{"formula": "BaSr₃H₄N₄", "sg": "Imm2", "xc": "r2SCAN+D4", "ε_s": 13}
{"formula": "In₂Ga₃AlP₆", "sg": "Pmm2", "xc": "PBEsol", "remark": "doubtful", "ε_s": 13}
{"formula": "GaNbO₄", "sg": "I4̄", "case": "ε_[110] = +1%, uniaxial", "xc": "PBEsol", "ε_s": 4}
{"formula": "Li3TaO4", "sg": "I-42m", "case": "on the lattice of Li3VO4", "xc": "PBEsol", "ε_s": 6}
{"formula": "Be₂PAt", "sg": "I4̄2d", "xc": "PBEsol", "remark": "doubtful", "ε_s": 11}
{"formula": "Zn₄SeS₂Te", "sg": "I4̄", "case": "under biaxial strain of -2% in the (100) plane", "xc": "r2SCAN", "ε_s": 9}
{"formula": "Sr2Ca4Te5Se", "sg": "C2/m", "xc": "PBEsol", "ε_s": 13}
{"formula": "KH", "sg": "R3m", "xc": "r2SCAN", "ε_s": 7}